First-principles data

When BiNbO4 in Pnna is calculated with DFT-r2SCAN, the formation energy relative to the convex hull is 0.0 meV atom⁻¹, the energy of cohesion is 5.65 eV/atom, the density ρ is 7.24 g/cm^3 and the DFT+SOC formation energy is -2.227 eV/atom. When BiNbO4 (phase not stated) is measured, the density is 7.297 g/cm³ (from XRD lattice parameters).